Computed values

dissociative attachment process e + WCl5(NCO) → Cl + WCl4(NCO)⁻ in the gas phase; B2GP-PLYP-D3(BJ)//ωB97X-D3(BJ) (remark: not checked against measurements); minimum energy thermochemically required for the reaction at 0 K: -0.82 eV
gas-phase dissociative electron attachment e⁻ + AlCl(NEt2) → Al(NEt2) + Cl⁻; CCSD(T)//ωB97X-D3(BJ) (remark: not checked against measurements); minimum energy thermochemically required for the reaction at 0 K: -0.21 eV
gas-phase dissociative ionization e⁻ + IrCp(CNMe) → IrCp⁺ + CNMe + 2 e⁻, CNMe: methyl isocyanide; B2GP-PLYP-D3(BJ)//ωB97X-D3(BJ) (remark: not checked against measurements; a ground state's spin is unsure); minimum energy thermochemically required for the reaction at 0 K: 9.45 eV
electron-impact ion-pair formation from gas-phase RuCl(CO) producing RuCl⁻ and CO⁺; ωB97M-V//ωB97X-D3(BJ) (remark: not checked against measurements; a ground state's spin is unsure); minimum energy thermochemically required for the reaction at 0 K: 14.51 eV
the gas-phase dissociative ionization e⁻ + Mo(NtBu)Br2 → Mo(NtBu)Br + Br⁺ + 2 e⁻; PBE0-D3(BJ)//ωB97X-D3(BJ) (remark: not checked against measurements); minimum energy thermochemically required for the reaction at 0 K: 15.39 eV
the gas-phase dissociative ionization e⁻ + MoSCl4 → MoSCl3⁺ + Cl + 2 e⁻; PBE0-D3(BJ)//ωB97X-D3(BJ) (remark: not checked against measurements); minimum energy thermochemically required for the reaction at 0 K: 10.40 eV
SiH3⁻ formation from Si2H5 by gas-phase DEA with loss of neutral SiH2; CCSD(T)//ωB97X-D3(BJ) (remark: not checked against measurements); minimum energy thermochemically required for the reaction at 0 K: 1.01 eV
the gas-phase dissociative ionization e⁻ + Zn(O2CH)2 → Zn(O2CH)⁺ + O2CH + 2 e⁻; PBE0-D3(BJ)//ωB97X-D3(BJ) (remark: not checked against measurements); minimum energy thermochemically required for the reaction at 0 K: 12.61 eV
the gas-phase dissociative ionization e⁻ + SnCl3(NEtMe) → SnCl3⁺ + NEtMe + 2 e⁻; PBE0-D3(BJ)//ωB97X-D3(BJ) (remark: not checked against measurements); minimum energy thermochemically required for the reaction at 0 K: 11.03 eV
gas-phase ion-pair dissociation e⁻ + SeF5 → SeF4⁺ + F⁻ + e⁻; CCSD(T)//ωB97X-D3(BJ) (remark: not checked against measurements); minimum energy thermochemically required for the reaction at 0 K: 10.32 eV
dissociative attachment process e + TaH2Cl → Cl + TaH2⁻ in the gas phase; r2SCAN-D4//ωB97X-D3(BJ) (remark: not checked against measurements; a ground state's spin is unsure); minimum energy thermochemically required for the reaction at 0 K: 4.50 eV
gas-phase dissociative ionization e⁻ + Ru(dmbd)(CO)3 → Ru(CO)3⁺ + dmbd + 2 e⁻, dmbd: 2,3-dimethylbutadiene; PBE0-D3(BJ)//ωB97X-D3(BJ) (remark: not checked against measurements); minimum energy thermochemically required for the reaction at 0 K: 10.33 eV
the gas-phase ion-pair formation e⁻ + SiH(NHMe) → SiH⁻ + NHMe⁺ (rearranged) + e⁻; CCSD(T)//ωB97X-D3(BJ) (remark: not checked against measurements); minimum energy thermochemically required for the reaction at 0 K: 9.03 eV
dissociative ionization of gaseous Co(CO) by electron impact yielding Co⁺ + CO + 2 e⁻; CCSD(T)//ωB97X-D3(BJ) (remark: not checked against measurements; a large triples correction); minimum energy thermochemically required for the reaction at 0 K: 8.72 eV
gas-phase ion-pair formation e⁻ + nOctSH → CH2CH2CH2CH2CH2CH2SH⁻ (rearranged) + C2H5⁺ + e⁻, parent molecule: 1-octanethiol; r2SCAN-D4//ωB97X-D3(BJ) (remark: not checked against measurements); minimum energy thermochemically required for the reaction at 0 K: 9.24 eV
gas-phase ion-pair formation e⁻ + Zr(iPr)Cl3 → Zr(iPr)Cl2⁺ + Cl⁻ + e⁻; ωB97M-V//ωB97X-D3(BJ) (remark: not checked against measurements); minimum energy thermochemically required for the reaction at 0 K: 8.01 eV